Within rev-vdW-DF2, the band of the torsion of OH bonded to Si (one mode per cell) at the reacting site after the step Ge-O-H* + Hf(NMe2)4 → Ge-O-Hf(NMe2)3* + HNMe2 (earlier: GeCl4 binds at O-H and loses Cl as HCl, then H2O replaces the grafted group's Cl with OH, releasing HCl (three times)) on α-cristobalite SiO<sub>2</sub>(101) surface with 4.9 single silanol groups per nm² (1.6 nm² per periodic cell) (remark: such values missed their lab check in r2SCAN+rVV10; the product may have lower forms) is found to have a harmonic frequency of 835 cm-1.

The band of the scissor of NH2 bonded to Hf (mixed with the scissor of NH2 bonded to Hf and Si; 2 modes per cell) at the reacting site after the step N-HfCl2(NH2)* + NH3 → N-HfCl(NH2)2* + HCl (earlier: HfCl4 binds at N-H and loses Cl as HCl, then NH3 replaces the grafted group's Cl with NH2, releasing HCl) on β-Si3N4(0001) with 6.0 NH2 and 6.0 NH per nm² (1.5 nm² cell) was studied in r2SCAN+rVV10 (remark: such values missed their lab check in r2SCAN+rVV10; the product may have lower forms), where its harmonic vibrational frequency of the band's lowest mode equals 1535 cm-1, its position of the band's highest-lying mode in the harmonic approximation equals 1547 cm-1, its ν̃_harm (E ⊥ surface) equals 1547 cm-1 and its infrared absorption wavenumber (harmonic approx., in-plane field) equals 1537 cm-1.

interfacial diffusion of B along the N-terminated Cu(111)–TiN(111) coincidence boundary (4:3 heterointerface supercell, azimuthal angle 30°, misfit strain of -2.4% and -2.4% accommodated in TiN) was studied in RPBE (remark: the same calculation in r2SCAN missed its lab check; an idealized interface), where its activation energy for diffusion along [-101] (including any defect formation energy) equals 0.82 eV, its activation energy for diffusion along [1-21] (including any defect formation energy) equals 0.82 eV, its minimum activation energy over directions, referenced to bulk diffusion equals -0.06 eV and its E<sub>a</sub>,gb(min) − E<sub>a</sub>,bulk + ΔE<sub>seg</sub> equals -1.47 eV.

A Ga atom (neighbours O at 1.86, 1.87, 1.88, 1.95 and 2.06 Å; nearest metal Ga at 3.02 Å) in amorphous ternary oxide containing indium and gallium in a mole ratio of 1 to 2 (pristine, quenched model 8) was studied in HSE06 ΔSCF on r2SCAN geometries (remark: not checked against measurements; a learned potential made the glass), where its Ga 2p chemical shift in binding energy, referenced to the average of all Ga sites in the defect-free film equals -0.27 eV.

Within RPBE on r2SCAN+rVV10 geometries, a HfO<sub>2</sub>(100) thin-film capacitor (tetragonal P42/nmc polymorph) with Ta-terminated TaN(111) electrodes at zero bias (short circuit) (8 cation planes, clamped to the polar-phase lattice, pseudocubic indexing, fourfold axis in-plane along the polar phase's long axis, rock-salt TaN electrodes lattice-matched to the film, ideally abrupt, monodomain) (remark: not checked against measurements; an electrode reconstructed; an electrode reconstructed in the reference capacitor) is found to have an E(capacitor) − E(same capacitor, polar film) of 112 meV per formula unit and a two-interface and field contribution to the energy versus the polar capacitor of 0.27 J m-2.

Within r²SCAN, an O atom (bonded to 1 In and 2 Ga; to 1 In, 2 Ga and 1 Zn without the defect; 2.64 Å from the defect) at an O vacancy (charge +2; the missing O was bonded to 2 In, 1 Ga and 1 Zn; nearest metals In at 2.3 Å, In at 2.5 Å, Ga at 2.5 Å, Zn at 2.5 Å and In at 3.3 Å) in a-In–Ga–Zn–O with cation ratio In:Ga:Zn = 1:2:1 (remark: not checked against measurements; a learned potential made the glass; without the cell's charged background, about 0.2 eV higher per unit of positive charge; with the core hole its sign may differ) is found to have an initial-state O 1s core-level binding energy shift relative to the O average in the defect-free film of 0.99 eV and an initial-state O 1s core-level binding energy shift relative to the same atom in the defect-free structure of 0.37 eV.

A free-standing 0.63 nm diameter [100] nanowire of Pt2Si (I4/mmm) (8 atoms per repeat, as Pt5Si3) was studied in r²SCAN (remark: this method missed its lab check on elements' work functions; partly reconstructed from the ideal cut; counted from a Fermi level inside its gap), where its work function Φ equals 5.15 eV.

A substitutional Zn impurity at the Ga site paired with a substitutional F impurity at the O site in monoclinic gallium sesquioxide (lowest-energy configuration for each charge state) was studied in HSEsol (remark: the supercell may bias an open shell's anisotropy; not checked against measurements), where its slope of defect formation energy vs. (001) biaxial tensile strain, charge state +1, Fermi level at VBM equals -127 meV/% and its linear coefficient of E<sub>f</sub>(ε) for uniaxial stress in the [100] direction, ε > 0 in tension, charge state +1, ε<sub>F</sub> at the VBM equals -49 meV/%.

Within r2SCAN+rVV10, 1T-TiS<sub>2</sub> monolayer, free-standing, with adjacent upper-face and lower-face S vacancies at minimum separation and one V atom (remark: not checked against measurements; the empty opening is metastable; assumes that the spin changes freely) is found to have a through-plane migration barrier across the sheet from the landing site of 1.15 eV.

An In atom (with a share of the trapped electrons; neighbours O at 2.15, 2.18, 2.20 and 2.47 Å; nearest metal Ga at 2.70 Å; 2.86 Å from the defect) at interstitial H (charge -1; as a hydroxyl; nearest metals Ga at 2.3 Å, Ga at 2.5 Å, In at 2.6 Å, Ga at 2.6 Å and In at 2.9 Å) in amorphous ternary oxide containing indium and gallium in a mole ratio of 1 to 1 was studied in LAK ΔSCF on r2SCAN geometries (remark: not checked against measurements; a learned potential made the glass; metals trap two of the electrons, and in HSE06 such forms are almost never as stable as charge +1; includes a lasting rearrangement of the glass; without the cell's charged background, about 0.2 eV higher per unit of positive charge), where its In 3d chemical shift in binding energy, referenced to the average of all In sites in the defect-free film equals -0.05 eV.

Within optB88-vdW//rev-vdW-DF2, the reaction CH3CH(CH3)OH* → CH3CH(CH3)O* + H* on Mo(110) precovered with 2.3 (Cp) per nm² (1.75 nm² cell) (remark: the same calculation in rev-vdW-DF2 missed its lab check on clean surfaces' barriers; the clean surface's cell may differ in width) is found to have a change in apparent activation energy relative to the clean surface, both measured from the gas phase of 0.13 eV.

an O vacancy holding one H in amorphous In-Ta oxide (In:Ta = 5:1) (charge -1, with H bonded to In at 1.99 Å, In at 2.16 Å, Ta at 2.22 Å, and 2.45 Å from the nearest O) was studied in r²SCAN (remark: a learned potential made the glass; this method's wavenumbers just missed their lab check), where its highest harmonic wavenumber of H equals 1270 cm-1 and its Bader charge on H equals -0.55 e.

A C atom (in C7H9; bonded to 2 H and 2 C) of the adsorbed product of the step Ru(EtCp)2 → Ru(EtCp)* + EtCp* on pristine Ru(0001) (coverage = 0.99/nm2) was studied in r2SCAN+rVV10 (remark: the product may have lower forms), where its distance from C to its nearest bonded H neighbour equals 1.10 angstrom, its C-H bond length (max) equals 1.14 angstrom, its length of the shortest carbon–carbon bond equals 1.50 angstrom, its maximum C–C bond length equals 1.52 angstrom and its height above the topmost non-hydrogen atom of the adsorbate-free surface equals 2.7 angstrom.

Within harmonic transition-state theory on optB88-vdW//rev-vdW-DF2, the reaction Ir(EtCp)(chd)* → Ir(cyclo[CH2CHCHCHCHCH])(EtCp)* + H* on Ir(111) precovered with 1.2 (EtCp) per nm² (1.61 nm² cell, chd: 1,3-cyclohexadiene) (remark: the same calculation in rev-vdW-DF2 missed its lab check on clean surfaces' barriers; any barrier to entering the layer is left out; may be too fast, as any rise to the separated fragments isn't counted) is found to have a log10 γ (reaction probability per gas-phase collision with the surface, no blocking by the layer, 300 °C) of -0.1.

Within HISS, an O vacancy near the interface of nitrided SiO2 on the polar faces of 4H-SiC (2.0 Å into the amorphous SiO2 from interface 1, the Si face, (0001), of 4H-SiC against nitrided SiO2, at a site bonded to 2 Si, Fermi level at the VBM of 4H-SiC, against O2 molecules) (remark: one site in one model; the carrier is trapped on other atoms nearby; its rebonding leaves an atom further out short of a bond; not checked against measurements) is found to have an E<sub>form</sub>(q = +1) of 3.47 eV.

W substituting for Co at the Σ5 (310)[001] symmetric tilt grain boundary in fluorite CoSi2 (one solute atom per 0.89 nm²) was studied in GGA-PBEsol (remark: not checked against measurements; a lower, rearranged form isn't counted; the solute relaxes over 1 Å off that site), where its segregation energy from its most stable form, off the lattice sites beside an empty Co site, in bulk CoSi2 (negative if bound) (most stable site) equals -2.13 eV.

Within HSE06 on r2SCAN+rVV10 geometries, ZnS (wurtzite), Ca content 4.17% of cation sites (fully relaxed, one Zn<sub>46</sub>Ca<sub>2</sub>S<sub>48</sub> SQS, uniform switching through the layered hexagonal (P6_3/mmc) structure) (remark: not checked against measurements) is found to have a ferroelectric switching barrier of 307.6 meV per formula unit.

An O atom (neighbours Ga at 1.84 Å (which has 4 O), Ga at 1.85 Å (4 O), Zn at 1.98 Å (4 O)) in amorphous Ga-Zn oxide (Ga:Zn = 1:1) (defect-free, quenched sample 1, 1 eV broadening, energy scale calibrated to ZnO's measured peak) was studied in LAK with a full core hole on r2SCAN geometries (remark: such values missed their lab check; a learned potential made the glass), where its oxygen K-edge XAS onset (0.25 Mb cross-section threshold) equals 532.66 eV, its center of mass of the O K-edge XAS spectrum between 528 and 548 eV equals 538.73 eV, its O K-edge XANES peak energy (peak 1 of 3) equals 534.7 eV, its O K-edge NEXAFS peak energy (2nd peak out of 3) equals 536.9 eV and its O K-edge XANES peak position (peak 3 of 3) equals 545.8 eV.

the reaction CuH* + H* → Cu* + H2* on Al/Cu-terminated θ-CuAl2(101) was studied in harmonic transition-state theory on RPBE//rev-vdW-DF2 (remark: the saddle is only one stage's, and another may be higher; DFT didn't follow the whole path), where its log10 of the site-normalized forward rate constant in s⁻¹ at unit coverages, 200 °C equals 2.9, its log10 of the site-normalized forward rate constant in s⁻¹ at unit coverages, 300 °C equals 4.8, its log10 of the site-normalized forward rate constant in s⁻¹ at unit coverages, 400 °C equals 6.1 and its log10 of the reverse reaction rate per site in s⁻¹ at unit coverages and 300 °C equals 2.8.

Within HSE, an O atom (bonded to 4 Hf at 2.07 to 2.78 Å; 4.7 Å from the defect's centre; 4.0 Å into the amorphous HfO2 from the interface) at an O vacancy (charge +2; 0.4 Å into the amorphous HfO2 from the interface) in a stack of amorphous HfO2 on amorphous In3GaZn2O8 (remark: one small model of the interface; includes a wider rearrangement of the stack; atoms move off their sites) is found to have an IAO partial charge on O in the ground state of -0.80 e.

the transition state of the gas-phase ligand exchange Rh(hfac)(CO)2 + SiH2I2 → RhI(CO)2 + SiH2IOC(CF3)(CHC(CF3)(O)) (singlet path; hfac: hexafluoroacetylacetonate) was studied in ωB97X-D3(BJ), where its magnitude of the imaginary vibrational frequency equals 58 cm-1 and its sum of Hirshfeld charges on the atoms of the first reactant equals 0.12 e.

the elementary step BH<sub>3</sub>* ⟶ BH<sub>2</sub>* + H* on a Rh(111) surface precovered with hexafluoroacetylacetonate at 1.3 nm⁻² (1.57 nm² cell, hfac: hexafluoroacetylacetonate) was studied in RPBE//rev-vdW-DF2, where its activation barrier relative to the adsorbed reactant equals 0.07 eV and its reverse E<sub>a</sub> relative to isolated adsorbed products equals 0.17 eV.

gaseous Rh(SiH3)(CO)4 (name: tetracarbonyl(silyl)rhodium) was studied in binary-encounter-Bethe (BEB) theory on G0W0 levels//ωB97X-D3(BJ) (remark: not checked against measurements), where its total ionization cross section at an incident electron energy of 10 eV equals 0.237 Å², its total ionization cross section at an incident electron energy of 12 eV equals 1.10 Å², its total ionization cross section at an incident electron energy of 15 eV equals 2.95 Å², its total ionization cross section at an incident electron energy of 20 eV equals 7.01 Å², its total ionization cross section at an incident electron energy of 30 eV equals 13.9 Å² and its total ionization cross section at an incident electron energy of 50 eV equals 19.9 Å².

Within ωB97M-V//r2SCAN+rVV10, the reaction La* + 3 F* + 2 Hdmae(g) → La vacancy + LaF(dmae)2(g) + 2 HF(g) (dmae = 2-dimethylaminoethoxide) at a top La atom (originally bonded to 9 F) on (0001) surface of LaF<sub>3</sub> (1.33 nm² slab cell) (remark: r2SCAN+rVV10 missed its lab check on which materials etch) is found to have an overall ΔE per removed atom of 6.72 eV.